First-principles data

Compound & Space group & System & Functional & Remark & Result \\
\hline
BaBiS$_2$Br & I4mm & - & SCAN & - & density of states within about 0.2 eV of the Fermi level 0.213 states/eV per atom \\
V2HfTa2C5 & Immm & +1.6% biaxial strain in the (010) plane, other dimensions held & DFT (PBE) & doubtful: the k-mesh, or the interpolation on it, may be too coarse & density of states within about 0.2 eV of the Fermi level 0.390 states/eV per atom \\
PbSi3C2Ge2 & P3m1 & - & SCAN & - & density of states within about 0.2 eV of the Fermi level 0.200 states/eV per atom \\
zinc-blende NbN & - & - & DFT (PBEsol) & - & density of states within about 0.2 eV of the Fermi level 0.699 states/eV per atom; mean Fermi velocity 3.663 10⁵ m/s \\
HfWN2 & P-6m2 & - & DFT (r2SCAN) & - & density of states within about 0.2 eV of the Fermi level 0.284 states/eV per atom; mean Fermi velocity 2.715 10⁵ m/s \\
Pt$_2$Ge & P6$_3$/mmc & - & DFT (PBE) & - & density of states within about 0.2 eV of the Fermi level 0.527 states/eV per atom \\
Sr$_2$NiWS$_6$ & Fm$\bar{3}$m & - & vdW-DF2 & - & density of states within about 0.2 eV of the Fermi level 0.435 states/eV per atom \\
NiPd & P63/mmc & - & DFT (PBE) & - & density of states within about 0.2 eV of the Fermi level 1.841 states/eV per atom; mean Fermi velocity 2.173 10⁵ m/s; spin polarisation near the Fermi level -78.91 %; largest spin moment on one atom 0.817 μB; Drude plasma energy (mean over directions) 5.652 eV; Drude plasma energy (in the basal plane) 5.782 eV \\